Calculated properties

β-Si3N4 (space group P63/m), interstitial O next to interstitial O, charge 0, on the N site with 3 Si at 1.73 to 1.74 Å, atom: N with 1 N at 1.25 Å and 1 Si at 1.72 Å, part of the defect | PBEsol ΔSCF on r²SCAN geometries (remark: such values missed their lab check; less sure, as charge may have moved towards the hole) | core-level N 1s binding-energy shift (relative to the mean over N's sites in the perfect crystal): 1.00 eV
SiO2 on polar GaN surfaces, N atom (bonded to 1 H at 1.01 Å and 3 Ga at 1.96 to 1.97 Å; bonded to the added H; 3.7 Å into the GaN from the interface at the Ga face (0001) of GaN) at interstitial H (charge +1; 4.7 Å into the GaN from the interface at the Ga face (0001) of GaN) in a stack | PBEsol ΔSCF on HSE06 geometries (remark: atoms' shifts narrowly missed their lab check; one small model of the interface) | core-level N 1s binding-energy shift (relative to the mean line inside the GaN without the defect): 1.04 eV | initial-state part of the N 1s shift (relative to the mean line inside the GaN without the defect): 0.69 eV | final-state (screening) part of the N 1s shift (relative to the mean line inside the GaN without the defect): 0.35 eV
hydroxylated monoclinic HfO2(-111), with 2.3 terminal OH and 2.3 bridging OH per nm², N atom (bonded to 3 F, and to Hf of the surface) of intact adsorbed NF3, coverage 0.76 per nm² | HSE06 ΔSCF on r²SCAN+rVV10 geometries (remark: not checked against measurements; at best metastable, as a reacted form is lower; less sure, as electrons probably drifted into a level that the hole pulls down) | core-level N 1s binding-energy shift (relative to N bonded to 3 F in gaseous NF3): -1.30 eV
tetragonal germania, hydrogen-nitrogen pair (H_{i}–N_{O}), charge 0, atom: N with 1 H at 1.02 Å, 3 Ge at 1.92 to 1.93 Å and 1 O at 2.49 Å, part of the defect | HSE06 ΔSCF on r²SCAN geometries (remark: such values missed their lab check) | core-level N 1s binding-energy shift (relative to N on O's site at charge -1): 2.23 eV